| crystal | case | theory | remark | result |
|---|---|---|---|---|
| a-Si$_{3}$N$_{4}$ with 4.3 NH$_{2}$/nm² and 4.3 NH/nm² | MoCl5 adsorbed on a full inhibitor layer of butanoic acid (bound by nPrCOOH + NH2* → C4H7O2* + NH3; 4.3 per nm²), less one molecule per cell,, 1.16 nm² cell | r2SCAN+rVV10 | one patch of a glass that a learned potential made; the slab has a lower form | nearest-neighbour distance from the molecule's Cl to surface H 2.45 Å; closest Mo···O contact, Mo of the molecule to O of an inhibitor 2.12 Å; height of the precursor's Mo relative to the undisturbed layer's topmost non-H atom -0.1 Å; total Bader charge of the adsorbed molecule -0.12 e |
| amorphous SiO2 with 4.1 OH per nm² | HfCl4 adsorbed on a full inhibitor layer of pivalic acid (bound by tBuCOOH + OH* → C5H9O2* + H2O; 2.8 per nm²), less one molecule per cell,, 1.45 nm² cell | r2SCAN+rVV10 | one patch of a glass that a learned potential made; the slab has a lower form | nearest-neighbour distance from the molecule's Cl to surface H 2.31 Å; closest Hf···O contact, Hf of the molecule to O of an inhibitor 2.15 Å; height of the precursor's Hf relative to the undisturbed layer's topmost non-H atom -1.6 Å; total Bader charge of the adsorbed molecule -0.05 e |